{"compound": "Ti4AlAsN2", "space_group": "P-6m2, no. 187", "system": "neutral Al on the Ti site (site 1 of 2), supercell size: 32 atoms, reference: pure elements", "method": "r2SCAN meta-GGA", "formation energy E_f [eV]": 2.56}
{"compound": "Cs2LiBi", "space_group": "Cmcm, no. 63", "system": "neutral Li vacancy defect, supercell size: 32 atoms, reference: pure elements", "method": "DFT (PBEsol)", "formation energy E_f [eV]": 1.38}
{"compound": "Hf3ZrC2N2", "space_group": "R3m, no. 160", "system": "neutral C vacancy defect (next to 6 Hf), supercell size: 32 atoms, reference: pure elements", "method": "DFT (PBEsol)", "formation energy E_f [eV]": 1.99}
{"compound": "NbW3S6Te2", "space_group": "Cm, no. 8", "system": "neutral S vacancy defect (site 4 of 6), supercell size: 24 atoms, reference: pure elements", "method": "r2SCAN meta-GGA", "remark": "doubtful: it includes the strain energy of another functional's geometry", "formation energy E_f [eV]": 3.72}
{"compound": "CaCr2B6", "space_group": "Immm, no. 71", "system": "neutral N in an interstitial position, supercell size: 27 atoms, reference: pure elements", "method": "r2SCAN meta-GGA", "formation energy E_f [eV]": 2.62}
{"compound": "YCo3Cu2", "space_group": "P6/mmm, no. 191", "system": "neutral Cu vacancy defect, supercell size: 36 atoms, reference: pure elements", "method": "SevenNet-l3i5 (machine-learned potential)", "formation energy E_f [eV]": 1.02}
{"compound": "Zr3PbO8", "space_group": "I-42m, no. 121", "system": "neutral Pb interstitial, supercell size: 24 atoms, reference: pure elements", "method": "DFT-LDA", "remark": "doubtful: it includes the strain energy of another functional's geometry", "formation energy E_f [eV]": 5.36}
{"compound": "Fr2AgBiCl6", "space_group": "Fm-3m, no. 225", "system": "neutral Cl vacancy defect, supercell size: 30 atoms, reference: pure elements", "method": "DFT (PBEsol)", "formation energy E_f [eV]": 2.90}